Simulation summary

hexagonal niobium diboride / LDA / formation enthalpy: -0.80 eV/atom; vs measured: formation enthalpy = -251.2 kJ/mol (298 K)